First-principles data

Calculations on a neutral cadmium-on-zinc antisite defect in Cd2HgTe4Zn (Pmm2, orthorhombic) (32-atom cell) with HSE06 yield a calculated largest energy gap near the Fermi level of 1.226 eV and a calculated E_LUMO − E_HOMO of 1.226 eV. With HSE06+D3(BJ), we obtain for a neutral Bi vacancy (5-fold site) in BiAt (C2/m) (24-atom cell) a calculated largest energy gap near the Fermi level of 0.632 eV and a calculated E_LUMO − E_HOMO of 0.000 eV.